According to r2SCAN with HSE06 band edges, Br on Te's site in CoGeTe (Pbca) has a transition level above valence band (+1/0) of 0.78 eV and a transition level below conduction band (+1/0) of 0.01 eV.
According to r2SCAN+rVV10 with HSE06 band edges, the point defect $\mathrm{Ta_{Hf}}$ in HfS$_2$ (P6$_3$/mmc, hexagonal) (remark: further charges may be stable) has a transition level above valence band (+1/0) of 1.21 eV and a transition level below conduction band (+1/0) of 0.67 eV.
At the HSE06 level, the point defect $\mathrm{F_{Se}}$ in sulvanite-type VCu$_3$Se$_4$ shows a transition level above valence band (+1/0) of 0.07 eV, a transition level below conduction band (+1/0) of 1.66 eV, a transition level above valence band (0/-1) of 1.02 eV and a transition level below conduction band (0/-1) of 0.72 eV.
According to DD-RSH-CAM, Cl on O's site in Pb2NbO2(SeO3)2Cl (P21) (site 2a at 0.33 0.51 0.76) has a transition level above valence band (+1/0) of 3.41 eV, a transition level below conduction band (+1/0) of 1.24 eV, a transition level above valence band (0/-1) of 3.50 eV and a transition level below conduction band (0/-1) of 1.16 eV.
At the HSE06 level, the point defect $\mathrm{Al_{Mg}}$ in ordered Mg$_{0.5}$Hg$_{0.5}$S (P3m1, trigonal) shows a transition level above valence band (+1/0) of 1.71 eV and a transition level below conduction band (+1/0) of 0.02 eV.
At the HSE06 level, the point defect $\mathrm{K_{Zr}}$ in polar orthorhombic ZrO$_2$ shows a transition level above valence band (0/-1) of 1.08 eV, a transition level below conduction band (0/-1) of 4.43 eV, a transition level above valence band (-1/-3) of 1.71 eV and a transition level below conduction band (-1/-3) of 3.80 eV.
According to DD-RSH-CAM, the point defect $\mathrm{Si_{i}}$ in zircon (ZrSiO$_4$) (remark: further charges may be stable) has a transition level above valence band (+4/+2) of 5.26 eV, a transition level below conduction band (+4/+2) of 2.76 eV, a transition level above valence band (+2/0) of 5.83 eV, a transition level below conduction band (+2/0) of 2.19 eV, a transition level above valence band (0/-2) of 6.54 eV and a transition level below conduction band (0/-2) of 1.48 eV.
At the r2SCAN+rVV10 with HSE06 band edges level, the point defect $\mathrm{Zn_{W}}$ in 2H-WSe$_2$ (remark: further charges may be stable) shows a transition level above valence band (+1/0) of 0.05 eV, a transition level below conduction band (+1/0) of 1.45 eV, a transition level above valence band (0/-1) of 0.37 eV, a transition level below conduction band (0/-1) of 1.13 eV, a transition level above valence band (-1/-2) of 1.10 eV and a transition level below conduction band (-1/-2) of 0.40 eV.
At the DD-RSH-CAM level, the point defect $\mathrm{H_{i}}$ in Al$_4$P$_6$S$_{18}$ (C2, monoclinic) shows a transition level above valence band (+1/-1) of 2.19 eV and a transition level below conduction band (+1/-1) of 1.51 eV.
According to HSE06, the point defect $\mathrm{O_{I}}$ in Tl$_2$Rb$_3$I$_5$ (C2/m, monoclinic) (direct coordinates 0 0 0.5, Wyckoff symbol 2c) (remark: further charges may be stable) has a transition level above valence band (+1/-1) of 1.09 eV and a transition level below conduction band (+1/-1) of 2.72 eV.
According to r2SCAN, the $\mathrm{Y_{Ti}}$-$\mathrm{N_{O}}$ complex in anatase TiO$_2$ (remark: N_O–Y_Ti(+4) has rearranged away from the named sites; N_O–Y_Ti(+4) may not be converged; the host may rearrange around N_O–Y_Ti(+4)) has a transition level above valence band (+4/+1) of 1.26 eV.
At the DD-RSH-CAM level, the point defect $\mathrm{Al_{Zn}}$ in ordered Cd$_{0.2}$Zn$_{0.8}$O (I$\bar{4}$m2, tetragonal) (4e (0, 0, 0.39)) shows a transition level above valence band (+1/0) of 2.89 eV and a transition level below conduction band (+1/0) of 0.02 eV.